Crystal; Symmetry; Case; Functional; Result
cubic Ag12AuIn3; Im-3m; -; GGA-PBEsol; "density of states N(E) averaged over approximately EF ± 0.4 eV 0.272 states/eV per atom; Ag3In–Ag3Au mixing energy (Pm-3m endmembers as reference) -2.292 meV atom⁻¹"
orthorhombic AsNbP2Ta2(010) surface; Amm2; 19.9 Å film; r2SCAN+D3(BJ)-ATM; density of states N(E) averaged over approximately EF ± 0.2 eV 0.258 states/eV per atom
orthorhombic MnSiY; Pnma; neutral Mn self-interstitial (Mn_i), 24-atom cell; r²SCAN; largest atomic shift in the host crystal 0.963 Å
monoclinic HfS4Ti; C2/m; nanosheet, 3 layers; PET-MAD-S 1.6+D3(BJ) (machine-learned potential); cleaving energy 0.43 J m-2